Calculated properties

rev-vdW-DF2 predicts that the band of the antisymmetric Si-O stretch of O bonded to two Si (one mode per cell) at the reacting site after the step O-H* + SiMe3(NMe2) → O-SiMe3* + HNMe2 on OH/H-terminated Si(100)-(2×1) (one of each per dimer, all OH on the same side of the dimer row) (simulation cell of 1.2 nm²) (remark: not checked against measurements; the product may have lower forms) has an infrared intensity per cell for polarization perpendicular to the surface of 210 km/mol.